- amorphous In-Zn-O with In:Zn = 5:1, O atom (bonded to 4 In at 2.11 to 2.28 Å), quenched, defect-free, sample ID 5: r2SCAN with semicore states (remark: such values missed their lab check; a learned potential made the glass) C_Q(¹⁷O) 1.88 MHz
- amorphous In-Ga-O with In:Ga = 3:1, O atom (bonded to 2 In and 1 Ga; 2.88 Å from the defect) at an O vacancy with one H 2.3 Å away (charge -1; as H on metal; the missing O was bonded to 3 In; the metals nearest to the vacant site are In at 1.3 Å, In at 2.0 Å, In at 2.5 Å, In at 3.7 Å and In at 3.8 Å): LAK on r2SCAN geometries (remark: such values missed their lab check; a learned potential made the glass; the structure isn't a minimum in HSE06; it may ionize in a larger cell; metals trap two of the electrons, and in HSE06 such forms are almost never as stable as charge +1) C_Q(¹⁷O) 4.80 MHz
- amorphous In-Ga oxide (In:Ga = 1:2), O atom (bonded to 1 In and 2 Ga; 2.77 Å from the defect) at an O vacancy holding one H (charge +1; as H on metal; the missing O was bonded to 1 In and 2 Ga; nearest metals Ga at 1.7 Å, In at 2.2 Å, Ga at 2.4 Å, In at 3.2 Å and Ga at 3.6 Å): r²SCAN (remark: such values missed their lab check; a learned potential made the glass) C_Q(¹⁷O) 5.38 MHz, EFG tensor asymmetry 0.18
- amorphous In-Ga-Zn oxide (In:Ga:Zn = 2:1:3), O atom (neighbours Zn at 1.85 Å (which has 4 O), Zn at 1.94 Å (5 O), In at 2.16 Å (4 O); 3.3 Å from the defect) at an O vacancy holding one H (charge -1; as H on metal; the missing O was bonded to 3 In; nearest metals In at 2.1 Å, In at 2.6 Å, In at 2.6 Å, Ga at 2.6 Å and Ga at 3.1 Å): HSE06 on r2SCAN geometries (remark: such values missed their lab check; a learned potential made the glass; the structure isn't a minimum in HSE06; it may ionize in a larger cell; metals trap two of the electrons, and in HSE06 such forms are almost never as stable as charge +1) C_Q(¹⁷O) 4.26 MHz, EFG tensor asymmetry 0.74